Simulation summary

| compound | symmetry | system | method | remark | work function [eV] |
|---|---|---|---|---|---|
| CoSeS (001) surface | P2₁3 | 8.3 Å film | v2-sregTM | - | 4.78 |
| CoZnSn | - | (100) film, about 10 Å thick (on the ordered crystal's own axes), with Cu for the outermost Co | r2SCAN | - | 4.59 |
| PdNiTe (palladium nickel telluride) | Pnma | (010) facet, 9.4 Å film | r2SCAN | - | 4.73 |
| HfGaAl intermetallic | P4/nmm | (100) facet, 7.7 Å film | HSE06 | - | 4.22 |
| VPt₄Pd₂ intermetallic | C2/m | (110) facet, 10.5 Å film | optPBE-vdW | - | 5.30 |
| Ta₅Mo intermetallic | P3̄m1 | (101̄0) facet, 4.0 Å film | r2SCAN+SOC | - | 4.12 |
| Sr4Mg3 | - | (110) film, about 9 Å thick, with Al for the outermost Mg | PBEsol | - | 2.65 |
| Rh₂ZnSn₄ intermetallic | R3̄m | (101̄1) facet, 7.4 Å film | r2SCAN | - | 4.45 |
| Si2C | I-4m2 | (100) surface, 8.1 Å film | PBEsol | - | 4.66 |
| W₂IrPt intermetallic | P4/mmm | (110) facet, 3.9 Å film | r2SCAN+rVV10+SOC | - | 4.75 |
| Mn4AlC2As | P-6m2 | (11-20) surface, 7.3 Å film | r2SCAN | doubtful | 4.39 |
| PbO₂ (plumbic oxide) | - | (010) surface slab, about 15 Å thick, with Se for the outermost O | PBEsol | - | 5.31 |
| HfTiSe₂Te₂ | Cm | free-standing 2D crystal, 3 layers | rVV10 | - | 5.14 |
| MgGaAs (magnesium gallium arsenide) | C2 | (001) facet, 15.0 Å film | r2SCAN | - | 3.27 |
| ZrPo | P63/mmc | (10-10) surface, 9.8 Å film | BEEF-vdW | - | 3.88 |
| NiSe (nickel monoselenide) | P3̄m1 | free-standing 2D crystal, 2 layers | BEEF-vdW | - | 5.02 |